Calculated properties

Task: estimate the r²SCAN+rVV10 result for the reaction Ge (adatom) + Si (top layer) → Ge (top layer) + Si (adatom) (an adatom's exchange into the top layer) on bare Si(001)-(2×1) surface, biaxial strain −1.5% (2.29 nm² surface cell) (remark: a bare dimer is flat rather than buckled in some state).
Answer: zero-point vibrational energy (ZPVE) correction to the reaction energy 0.00 eV

Q: What does r²SCAN+rVV10 give for the reaction Cl* + H* → HCl(g) (recombinative desorption) at the two atoms of one dimer (Si-Cl and Si-H) on otherwise clean Si(001) surface in its 2×1 reconstruction under −3.0% in-plane strain (2.22 nm² surface cell)?
A: The zero-point energy correction to the reaction energy to the separated products is -0.08 eV.

Task: estimate the r²SCAN+rVV10 result for the etch step *RuF5 + *F → RuF6(g) (the Ru is an adatom, and takes F from the terrace) on Ru(0001) with 1.0×10¹⁴ F/cm² on its terrace (1.01 nm² surface cell) (remark: the open-shell product is less sure).
Answer: zero-point correction to the reaction energy to the separated products 0.02 eV

Task: estimate the r²SCAN+rVV10 result for the reaction Cl* + H* → HCl(g) (recombinative desorption) at the two atoms of one dimer (Si-Cl and Si-H) on otherwise hydrogen-terminated silicon (001)-(2×1) with one tin atom just below the adsorption site (2.36 nm² surface cell).
Answer: zero-point energy correction to the reaction energy to the separated products -0.08 eV

Q: What does r²SCAN+rVV10 give for the etch step (*C)SiH3 + H(g) → *C• + SiH4(g) (H• breaking the last Si-C back bond, from the Si side; once the site has reacted with 2 H2) on H-terminated 4H-SiC(0001) (one H per surface Si atom) (0.98 nm² surface cell) (remark: may include the relief of strain in an etched pit; on the hexagonally stacked one of this polytype's two terraces; other bonds change too)?
A: The ZPE contribution to the overall reaction energy (reactants and products both separated) is 0.09 eV.

Task: estimate the r²SCAN+rVV10 result for the etch step *MoCl4 + *Cl → MoCl5(g) (the Mo is an adatom, and takes Cl from the terrace) on Mo(110) with 5.4×10¹⁴ Cl/cm² on its terrace (1.12 nm² surface cell) (remark: the open-shell product is less sure).
Answer: zero-point correction to the reaction energy to the separated products -0.04 eV

Task: estimate the r²SCAN+rVV10 result for the etch step Cl2(g) → 2 Cl (each on 1 Ni) (Cl2 breaking its Cl-Cl bond) on NiO (100) surface, no adsorbates (1.38 nm² surface cell) (remark: no Hubbard U).
Answer: reaction ZPE change, ΔZPE_rxn (product minus separated reactants) 0.01 eV

Q: What does r²SCAN+rVV10 give for the etch step *TiBr + *Br → TiBr2(g) (the Ti is an adatom, and takes Br from the terrace) on Ti(0001) with 3.4×10¹⁴ Br/cm² on its terrace (1.19 nm² surface cell) (remark: r2SCAN+rVV10's magnetism here may be an artefact; the open-shell product is less sure)?
A: The zero-point correction to the reaction energy to the separated products is -0.04 eV.

Task: estimate the r²SCAN+rVV10 result for the reaction Al(CH3)3(g) + NH2* → NH(Al(CH3)2)* + CH4(g) (exchange with a surface group; the two bonds swap partners) at a surface Al atom on H-passivated AlN(0001), except at the reaction site (H on 3 of every 4 surface atoms, including a neighbouring Al, 1.00 nm² slab cell) (remark: the surface rearranged as it relaxed).
Answer: ΔE_ZPE of the overall reaction, from separated reactants to separated products 0.01 eV

Task: estimate the r²SCAN+rVV10 result for the reaction H* + H* → H2(g) (recombinative desorption) at the two atoms of one dimer (Si-H and Si-H) on hydrogen-covered silicon (001)-2×1 surface with a single subsurface arsenic atom immediately under the reacting site (2.36 nm² surface cell) (remark: its electronic state is in doubt).
Answer: zero-point energy correction to the reaction energy to the separated products -0.16 eV

Q: What does r²SCAN+rVV10 give for the etch step ClF3(g) → ClF2 (on 3 Pd) + F (on 3 Pd) (ClF3 breaking its Cl-F bond) on uncovered Pd(111) surface (1.05 nm² surface cell) (remark: r2SCAN+rVV10's magnetism here may be an artefact)?
A: The reaction ZPE change, ΔZPE_rxn (product minus separated reactants) is -0.03 eV.

Q: What does r²SCAN+rVV10 give for the reaction O-H* + Al(OiPr)3 → O-Al(OiPr)2* + iPrOH (first ligand exchange) on hydroxylated α-Al2O3(0001), with 15.3 bridging OH per nm² (1.37 nm² cell) (remark: other bonds change too)?
A: The ΔE_ZPE of the overall reaction, from separated reactants to separated products is -0.01 eV.

Q: What does r²SCAN+rVV10 give for the reaction GeCl2(g) → GeCl2* (addition to dangling bonds; the Ge atom bridges the two sites) at neighbouring atoms of two dimers in one row (bare Ge and bare Ge) on adsorbate-free Ge(001)-(2×1) (2.56 nm² surface cell)?
A: The difference in zero-point energy between the product and the separated reactants (product minus reactants) is 0.04 eV.

Task: estimate the r²SCAN+rVV10 result for the etch step *Ni + *F → NiF(g) (the Ni is an adatom, and takes F from the terrace) on NiAl(110) with 1.1 F per nm² on the terrace (0.92 nm² surface cell) (remark: another form of the site takes a further ligand with no barrier; the open-shell product is less sure).
Answer: zero-point correction to the reaction energy to the separated products -0.03 eV

Q: What does r²SCAN+rVV10 give for the etch step *AlCl + *Cl → AlCl2(g) (the Al is an adatom, and takes Cl from the terrace) on RuAl(110) with 4.0 Cl per nm² on the terrace (1.00 nm² surface cell) (remark: r2SCAN+rVV10's magnetism here may be an artefact; the open-shell product is less sure)?
A: The zero-point correction to the reaction energy to the separated products is -0.05 eV.

Q: What does r²SCAN+rVV10 give for the etch step (*O)3HfF + HF(g) + H2O(g) → (*O)2HfF2···*OH + H2O(g) (HF adding across the Hf-O back bond, with H2O as the proton's relay; Hf in place of the reacting Si atom) on α-cristobalite SiO2(101) surface with 4.9 single silanols/nm² (1.63 nm² surface cell)?
A: The ZPE contribution to the overall reaction energy (reactants and products both separated) is 0.11 eV.

Q: What does r²SCAN+rVV10 give for the reaction N (adatom) + Si (top layer) → N (top layer) + Si (adatom) (an adatom's exchange into the top layer) on bare Si(001)-(2×1) surface, biaxial strain +3.0% (2.51 nm² surface cell) (remark: a bare dimer is flat rather than buckled in some state; on this stretched face a flat dimer may be lower)?
A: The zero-point vibrational energy (ZPVE) correction to the reaction energy is -0.03 eV.

Q: What does r²SCAN+rVV10 give for the etch step *GaCl + HCl(g) → *GaCl-Cl + H (on 1 N) (HCl splitting its H-Cl bond; once the site has reacted with 1 HCl) on bare (10-10)-oriented GaN substrate (0.99 nm² surface cell) (remark: other bonds change too)?
A: The ΔE_ZPE for forming the product from the separated reactants is 0.16 eV.

Q: What does r²SCAN+rVV10 give for the etch step *GaF2 + HF(g) → *GaF2-F + H (on 1 O) (HF splitting its H-F bond; once the site has reacted with 2 HF) on a-InGaZnO4 surface, no adsorbates (1.16 nm² surface cell) (remark: a surface atom is also pulled from its site; one patch of a glass that a learned potential made; other bonds change too; the product isn't quite the equation's)?
A: The reaction ZPE change, ΔZPE_rxn (product minus separated reactants) is 0.11 eV.

Task: estimate the r²SCAN+rVV10 result for the ligand transfer F* + GeCl4 → Cl* + GeFCl3, which hands Cl to a top Hf atom (originally bonded to 5 F and 3 O) on fluorinated m-HfO2(-111) with 18.3 F/nm² (1.31 nm² surface cell) (remark: other bonds change too; the product has a lower form; the starting site has a lower form; the surface is metastable, as it has a lower form).
Answer: zero-point contribution to the reaction energy with reactants and products both at infinite separation 0.00 eV

Q: What does r²SCAN+rVV10 give for the reaction Sc-O + H2O → Sc-OH + H-O of one molecule with one Sc-O bond in amorphous Sc2O3 (at one 2.14 Å bond picked as typical, with the attacked Sc bonded to 6 O, and the leaving O to 4 Sc at angles of 97°, 98° and 118° to the bond) (remark: a learned potential made the glass; other bonds change too; the attacked bond doesn't fully break)?
A: The change in zero-point energy on reaction (from the free molecule and the empty glass) is 0.09 eV.

Task: estimate the r²SCAN+rVV10 result for the ligand transfer F* + GaCl3 → Cl* + GaFCl2, which hands Cl to a top Zn atom (originally bonded to 4 F and 1 O) on F-terminated wurtzite ZnO(10-10) with 11.9 F/nm² (1.34 nm² surface cell) (remark: a surface atom is also pulled from its site; other bonds change too; the product has a lower form; the surface is metastable, as it has a lower form).
Answer: zero-point contribution to the reaction energy with reactants and products both at infinite separation 0.02 eV

Task: estimate the r²SCAN+rVV10 result for the etch step *ZrF4 + *O + HF(g) + H2O(g) → *ZrF4-F + *O-H + H2O(g) (HF splitting its H-F bond over ZrF4 and O, with H2O as the proton's relay) on fluorinated monoclinic ZrO2(-111), with 18.0 F per nm² (at a site with one Zr that starts bonded to O at 1.97, O at 1.99, O at 2.24, F at 2.02, F at 2.07, F at 2.16 and F at 2.36 Å, 1.33 nm² cell) (remark: the surface is metastable, as it has a lower form).
Answer: ZPE contribution to the overall reaction energy (reactants and products both separated) 0.11 eV

Task: estimate the r²SCAN+rVV10 result for the reaction Si-Si + HCl → Si-Cl + H-Si of one molecule with one Si-Si bond in hydrogenated amorphous SiC with 42 atomic percent hydrogen (simulated as Si40C44H60) (single site chosen for a low-energy TS: bond length 2.4 Å, Si under attack bound to 3 C and 1 Si, departing Si bound to 3 C and 1 Si with angles of 96°, 101° and 118° to that bond) (remark: the glass is a bond-switching model; other bonds change too).
Answer: change in zero-point energy on reaction (from the free molecule and the empty glass) 0.09 eV

Q: What does r²SCAN+rVV10 give for the etch step *NbBr2 + *Br → NbBr3(g) (the Nb is an adatom, and takes Br from the terrace) on Nb(110) with 3.3×10¹⁴ Br/cm² on its terrace (1.23 nm² surface cell) (remark: the open-shell product is less sure)?
A: The zero-point correction to the reaction energy to the separated products is -0.04 eV.

Task: estimate the r²SCAN+rVV10 result for the etch step (*N)2SiF2 + H2(g) → (*N)SiHF2 + *NH (H2 breaking the Si-N back bond; once the site has reacted with 1 HF; the site also has a dative bond to *NH2) on β-Si3N4(0001) with a NH2 coverage of 6.0 nm⁻² and a NH coverage of 6.0 nm⁻² (1.50 nm² surface cell) (remark: other bonds change too).
Answer: reaction ZPE change, ΔZPE_rxn (product minus separated reactants) 0.24 eV

Task: estimate the r²SCAN+rVV10 result for the reaction W(CO)5* → W(CO)4* + CO* (further dissociation; following W(CO)6 → W(CO)5* + CO*; the grafted W is bonded to four Rh of the surface) on bare Rh(111) (0.99 nm² cell) (remark: r2SCAN+rVV10's magnetism here may be an artefact; the reference surface isn't in its lowest form).
Answer: zero-point vibrational energy (ZPVE) correction to the reaction energy -0.01 eV

Q: What does r²SCAN+rVV10 give for the reaction O-H* + AlMe3 → O-AlMe2* + CH4 (first ligand exchange) on hydroxylated anatase TiO2(001), with 4.7 terminal OH per nm² (1.28 nm² cell) (remark: other bonds change too)?
A: The ΔE_ZPE of the overall reaction, from separated reactants to separated products is 0.07 eV.